Computed values

Compound  Case  Functional  Remark  Result
4H-carborundum  titanium substituting for silicon adjacent to sulfur substituting for carbon, 4H polytype, charge +1, spin 1/2, on the quasi-cubic site of C and the quasi-cubic site of Si, about Cs symmetry, nucleus: C with 3 Si at 1.83 to 1.84 Å and 1 Ti at 2.04 Å, 2.04 Å from the atom with the most spin, mean of 2 alike  DD-PBE0 on HSE06 geometries  not fully relaxed  ¹³C Fermi contact term a -7.75 MHz; dipolar ¹³C hyperfine coupling constant T (A∥ = a_iso + 2T) 2.50 MHz; site spin magnetisation (Voronoi-cell integration) 0.028 electrons
cubic diamond (carbon)  interstitial hydrogen adjacent to a substitutional magnesium dopant, charge +1, spin 1, about C3v symmetry, nucleus: C with 3 C at 1.47 to 1.53 Å and 1 Mg at 1.83 Å, with the most spin, mean of 3 alike  HSE06  -  ¹³C Fermi contact term a 29.1 MHz; dipolar ¹³C hyperfine coupling constant T (A∥ = a_iso + 2T) 25.1 MHz; site spin magnetisation (Voronoi-cell integration) 0.403 electrons; PAW-sphere s spin population of the atom 0.017 electrons; site-projected net spin of p character (PAW sphere) 0.270 electrons